RPBE gives Cr at the Rh Σ11 (113) symmetric tilt GB with [1-10] tilt axis (fcc) (one solute atom per 0.84 nm²) (remark: only its sign in r2SCAN was checked against measurements) a Rice-Wang change in cleavage work per impurity atom (negative when embrittling), impurity left in place on cleavage of 0.33 eV.
HSE06 hybrid DFT gives a Sb-on-N substitution in w-AlN (charge -1, spin 1/2, about Cs symmetry, nucleus: Al with 4 N at 1.86 to 1.90 Å, 4.92 Å from the atom with the most spin, mean of 2 alike) (remark: the isotropic part lacks core polarization) a ²⁷Al Fermi contact coupling A_iso of 41.1 MHz and an axial part b of the aluminum-27 hyperfine interaction (A∥ = A_iso + 2b) of 1.55 MHz.
r2SCAN on HSE06 geometries gives the C–Ta complex (C_{O}–Ta_{Hf}) in monoclinic HfO₂ (charge 0, spin 1/2, on the O site with 4 Hf at a mean 2.20 Å, about C1 symmetry, nucleus: Ta with 6 O at 1.96 to 2.26 Å and 1 C at 2.03 Å, part of the defect, 2.03 Å from the atom with the most spin) (remark: transition-metal guests' couplings missed their lab check; this charge is never the stable one; the isotropic part lacks core polarization; in a test radical the isotropic part was over 25% off the all-electron value) a tantalum-181 axial hyperfine constant (A∥ − a)/2 of 3.45 MHz.
rev-vdW-DF2 on r2SCAN+rVV10 geometries predicts that one Pb atom on free-standing monolayer 1H-MoTe2 with one Mo vacancy (remark: the same calculation in r2SCAN+rVV10 missed its lab check) has a binding energy at the most stable site, relative to the free atom (positive = bound) of 3.23 eV, a transition-state energy for penetration relative to the free atom of -1.63 eV, a ΔE_min (ref. adatom on pristine sheet) of -2.09 eV and a saddle-point energy for permeation through the sheet, relative to an adatom on the pristine sheet of -0.49 eV.
DFT (PBEsol) predicts that the band of the antisymmetric N-H stretch of weakly hydrogen-bonded NH2 bonded to Si (one mode per cell) at the reacting site after the step N-H* + N-HfCl3* → (N)2HfCl2* + HCl (earlier: HfCl4 binds at N-H and loses Cl as HCl) on β-Si₃N₄(0001) with 6.0 NH₂/nm² and 6.0 NH/nm² (1.5 nm² cell) (remark: another conformer than in r2SCAN+rVV10; the product may have lower forms) has an average length of the stretching bonds of 1.017 Å.
DD-PBE0 on HSE06 geometries predicts that the Cl–H complex (Cl_{O}–Hᵢ) in monoclinic ZrO₂ [P2₁/c, no. 14] (charge -1, spin 1/2, on the O site with 3 Zr at a mean 2.09 Å, about C1 symmetry, nucleus: Zr with 7 O at 2.05 to 2.28 Å, 3.17 Å from the atom with the most spin) (remark: hardly checked against measurements for such a metal; much of the isotropic part may be the PAW potential's error; the isotropic part is numerically unsure by about 3 MHz; the orbital term is left out, and may be large; the isotropic part lacks core polarization) has a ⁹¹Zr isotropic hyperfine coupling constant of 25.4 MHz.
r2SCAN meta-GGA gives a Ga atom (bonded to 4 O; to 5 O without the defect; 3.92 Å from the defect) at interstitial H (charge -1; as a hydroxyl; nearest metals Zn at 2.4 Å, Ga at 2.4 Å, Ga at 2.4 Å, Ga at 2.5 Å and Ga at 2.7 Å) in a-InGaZnO (In:Ga:Zn = 1:4:1) (remark: not checked against measurements; a learned potential made the glass; metals trap two of the electrons, and in HSE06 such forms are almost never as stable as charge +1; includes a lasting rearrangement of the glass; without the cell's charged background, about 0.2 eV higher per unit of positive charge; with the core hole its sign may differ) an initial-state chemical shift of the Ga 1s binding energy from its mean in the defect-free film of -0.06 eV and an initial-state Ga 1s core-level binding energy shift relative to the same atom in the defect-free structure of 0.38 eV.
HSE06 hybrid DFT gives a regular Si-O bond near the HfSiO₄/Si(001) interface (0.1 Å into the Si from interface 1, the upper (001) face of Si against HfSiO4, total charge 0, reaction: among the atoms of Si-O + H2O, a step that breaks O-H and forms Si-O and O-H) (remark: one path at one site in one model; a more direct path may be much lower; not checked against measurements) an energy barrier from the initial state to the transition state of 1.64 eV and a reverse barrier of 0.49 eV.
harmonic transition-state theory on r2SCAN+rVV10//rev-vdW-DF2 gives the elementary step CHOH* → CH* + OH* on the Al-terminated D0₂₃-ZrAl₃(110) slab (remark: the same calculation in rev-vdW-DF2 missed its lab check on barriers) a log10 of the forward rate constant in s⁻¹ at 200 °C of 11.4, a log10 of the forward rate constant in s⁻¹ at 300 °C of 11.5, a log10 of the forward rate constant in s⁻¹ at 400 °C of 11.7 and a lg(k_rev/s⁻¹) at 300 °C, site-normalised, unit coverages of -10.8.
PBEsol on r2SCAN geometries gives Cr migration by the interstitial mechanism in Zr [P63/mmc] (remark: not checked against measurements) a dissolution energy of Cr at the rate-limiting saddle point (reference: bulk chromium) of 2.17 eV.
r2SCAN+rVV10 on rev-vdW-DF2 geometries gives an ordered monolayer of the carboxylic acid C7H6O2 (R-COOH → RCOO* + ½ H2, R = phenyl) on bare Ag(111) (3.47 molecules per nm², 1 per cell) (remark: this kind of calculation missed its lab check; such changes were mostly too negative) a ΔΦ of -0.56 eV.
r2SCAN meta-GGA gives Zr on Si's site next to Zr on Si's site in α-quartz SiO2 [P3221] (in its lowest form at each charge) (remark: the pair may not be bound; not checked against measurements) a V_rel (q = 0) of 39.8 Å^3, a dE_f/dε for biaxial strain in the (001) plane, tension positive, q = 0 of -177 meV/%, a strain derivative of the defect formation energy for uniaxial stress along [100] (tensile strain positive), charge state 0, minimum over defect orientations of -115 meV/% and a highest slope of formation energy vs. tensile strain among defect orientations, uniaxial stress along [100], charge 0 of -41 meV/%.
HISS predicts that substitutional Se replacing the dangling-bond N of the Ga3 back-bonded site near a SiO₂–polar Al₀.₂₅Ga₀.₇₅N interface (1.1 Å into the Al0.25Ga0.75N from interface 2, the N face, (000-1), of Al0.25Ga0.75N against SiO2) (remark: one site in one model; the defect moves or rebonds away from this site; the same calculation in HSE06 missed its lab check) has a defect transition level (+2/0) above EV of Al₀.₂₅Ga₀.₇₅N of 1.65 eV.
r2SCAN+rVV10//rev-vdW-DF2 predicts that Ru(CH3)Cp(CO)2 adsorbed on Ru(0001) precovered with 7.5 NH per nm² (1.59 nm² cell) (remark: the same calculation in rev-vdW-DF2 missed its lab check on clean surfaces; it may split as it lands; the layer has a lower arrangement that the search missed) has a ΔE_ads relative to the clean surface (positive = weaker adsorption) of 0.56 eV.
B2GP-PLYP-D3(BJ)//ωB97X-D3(BJ) gives the gas-phase dissociative electron attachment e⁻ + Fe(dmbd)(CO)3 → Fe(dmbd)(CO)2⁻ + CO (dmbd: 2,3-dimethylbutadiene) (remark: not checked against measurements; the double hybrid and the other functionals disagree; spin-contaminated) a thermodynamic energy threshold E_thr at 0 K of 1.64 eV.
r2SCAN meta-GGA predicts that an In atom (with a share of the trapped electrons; neighbours O at 2.21, 2.23, 2.27 and 2.42 Å; nearest metal Zn at 2.75 Å; 1.99 Å from the defect) at an O vacancy holding one H (charge -1; as H on metal; the missing O was bonded to 1 In and 3 Zn; nearest metals Zn at 1.3 Å, In at 2.0 Å, Zn at 2.1 Å, Zn at 2.3 Å and Zn at 3.1 Å) in non-crystalline In-Zn oxide of metal composition In:Zn = 1:3 (remark: a learned potential made the glass; it may ionize in a larger cell; metals trap two of the electrons, and in HSE06 such forms are almost never as stable as charge +1) has a sphere-projected s population difference for the same atom (defective minus defect-free) of 0.18.
PBEsol on r2SCAN geometries predicts that an interstitial Ir solute atom in amorphous Si:H with c_H = 10 at.% (charge -1, Fermi level at mid-gap, mean over cells' lowest sites) (remark: not checked against measurements; a learned potential made the glass; the glass settled further in some cells) has a solution energy relative to bulk Ir of -1.09 eV and a solution energy relative to a free Ir atom of -9.46 eV.
r2SCAN+rVV10 predicts that an isolated Bi adatom on clean β-Mo₂N(001) (remark: this method missed its lab check on barriers; the slab's magnetism may be an artefact) has an Ed (hopping, easiest direction) of 1.549 eV.
rev-vdW-DF2 predicts that a bilayer of ZrSSe (Se-Zr-S from the bottom) on ZrSSe (S-Zr-Se from the bottom) sliding from AbC AcB to AbC BaC stacking (sites lettered from the bottom, anions in capitals) (remark: the same calculation in r2SCAN+rVV10 missed its lab check; sensitive to the choice of valence shells) has a width of a shear stacking boundary according to the Frenkel-Kontorova model of 4.20 nm.
r2SCAN on HSE06 geometries gives the Ca–N complex (Ca_{Al}–N_{O}) in corundum (Al₂O₃) (charge -1, spin 1/2, about C1 symmetry, nucleus: O with 4 Al at 1.85 to 1.99 Å, 2.59 Å from the atom with the most spin) (remark: in a test radical the isotropic part was over 25% off the all-electron value) an isotropic hyperfine parameter a for ¹⁷O of -15.5 MHz and an electron–nuclear dipolar coupling constant T for ¹⁷O (A∥ = A_iso + 2T) of -7.83 MHz.
BEEF-vdW on rev-vdW-DF2 geometries predicts that an ordered monolayer of the phosphonic acid C10H6F17O3P (R-PO(OH)2 → RPO3* + H2, R = 1H,1H,2H,2H-perfluorodecyl) on bare Co(0001) (remark: this kind of calculation missed its lab check) has a surface coverage that minimizes the energy per molecule (out of 2.72, 3.17 and 3.81) of 2.72 molecules/nm².
r2SCAN meta-GGA predicts that N on O's site next to Ti on Hf's site in HfZrO4 [Pc] (polar orthorhombic phase, Hf and Zr in alternate (001) planes, charge -1, on the O site with 2 Hf at 2.12 to 2.24 Å and 2 Zr at 2.15 to 2.26 Å) (remark: such values missed their lab check, which had only other elements) has an initial-state ΔBE(Zr 3d) vs. defect-free crystal (single atom at r = 2.6 Å from defect center) of -0.44 eV, an initial-state ΔBE(Zr 3d) vs. defect-free crystal (single atom at r = 2.9 Å from defect center) of -0.29 eV and an initial-state ΔBE(Zr 3d) vs. defect-free crystal (single atom at r = 3.9 Å from defect center) of -0.22 eV.
RPBE//r2SCAN+rVV10 gives the reaction In(CH3)3(g) + H* → In(CH3)2* + CH4(g) (exchange with a surface group; the molecule's C atom bonds to the surface group's H atom, and the rest of the molecule stays on the surface) at a surface N atom on hydrogen-covered InN(000-1) (H on three top atoms in four, 1.30 nm² cell) (remark: not checked against measurements) a surface reaction barrier from the adsorbed reactant, E_act of 1.28 eV, a ΔETS with reactants at infinite separation as reference of 0.78 eV and an Ea,rev (from adsorbed products) of 0.84 eV.
LC-ωPBE-D3(BJ)/SMD//B3LYP-D4 with no outer waters predicts that the aqueous conversion of [Ru(C2O4)2(H2O)2]²⁻ (octahedral, singlet, ligand bound by 4 carboxyl O) to [Ru(C2O4)2(H2O)3]²⁻ (octahedral, singlet, ligand bound by 3 carboxyl O) (balanced by liquid water; ligand, in any protonation state: oxalate) (remark: not checked against measurements) has a ΔG°(25 °C) of 29.6 kJ/mol.